Simulation summary

* amorphous indium-gallium oxide (3:1 In:Ga), Ga atom (bonded to 6 O; 3.34 Å from the defect) at an O vacancy holding one H (charge +1; as H on metal; the missing O was bonded to 4 In; nearest metals In at 2.2 Å, In at 2.4 Å, In at 2.6 Å, In at 2.7 Å and Ga at 2.9 Å): r2SCAN (remark: not checked against measurements; a learned potential made the glass; without the cell's charged background, about 0.2 eV higher per unit of positive charge; with the core hole its sign may differ) initial-state Ga 1s binding-energy shift (relative to its element's mean in the defect-free film) 0.00 eV, initial-state Ga 1s binding-energy shift (relative to the same atom without the defect) 0.14 eV
* CH3 adsorbed on the F-precovered (16.9 nm⁻²), Si-terminated (112) surface of tetragonal WSi2, surface cell area 1.24 nm²: optB88-vdW//rev-vdW-DF2 (remark: the same calculation in rev-vdW-DF2 missed its lab check on clean surfaces; the surface itself rearranges; the layer has a lower arrangement that the search missed; may include a further rebuilding of the surface) adsorption energy (negative if bound) -2.12 eV
* Mg3CdTe4 (space group P-43m), tin incorporated on the tellurium sublattice (SnTe), ordered alloy: r²SCAN+rVV10 (remark: the spin is unsure) unpaired electrons (charge +4) 0.0, unpaired electrons (charge +2) 0.0, unpaired electrons (charge 0) 2, unpaired electrons (charge -1) 1, unpaired electrons (charge -2) 0.0, local moment on the Sn atom (charge 0, in its PAW sphere) 0.57 μB
* ZrSiO4 in the amorphous state, one Kr atom: r²SCAN+rVV10 (remark: not checked against measurements; a learned potential made the glass) solution energy at the lowest site (from the free gas, negative if bound, median over 5 cells) 0.51 eV, solution energy at the lowest site with zero-point energy (from the free gas, negative if bound, median over 5 cells) 0.52 eV
* the gas-phase dissociative ionization e⁻ + MoO2Cl2(thf) → MoO2Cl(thf) + Cl⁺ + 2 e⁻, thf: tetrahydrofuran: B2GP-PLYP-D3(BJ)//ωB97X-D3(BJ) (remark: not checked against measurements) thermochemical threshold energy at 0 K 16.50 eV
* Ni(iPr-dad)2 adsorbed on Ni/Si-terminated NiSi(111) precovered with 1.3 N(CH3)2 per nm², 1.54 nm² cell, iPr-dad: 1,4-diisopropyl-1,4-diazabutadiene: optB88-vdW//rev-vdW-DF2 (remark: the same calculation in rev-vdW-DF2 missed its lab check on clean surfaces) adsorption energy (negative if bound) -1.97 eV, change in adsorption energy from the clean surface (positive if weaker) 0.08 eV
* TaSi2(10-12) surface reaction CH2* → CH* + H* (Si-terminated slab, 15.7 at./nm² of preadsorbed Si), surface cell area 1.53 nm²: optB88-vdW//rev-vdW-DF2 (remark: not checked against measurements; the surface itself rearranges; the layer rearranges into a higher form than its reference, and a lower one may exist; an adsorbed state may be short-lived; the layer has a lower arrangement that the search missed; the layer is metastable) reaction energy (each species adsorbed separately) 0.27 eV
* SiHF3(ads) → SiF3(ads) + H(ads) on clean Si-terminated ZrSi2(021), axes c < a < b: RPBE//rev-vdW-DF2 activation barrier from the adsorbed reactant 0.53 eV, energy of the transition state relative to the gas-phase reactant 0.60 eV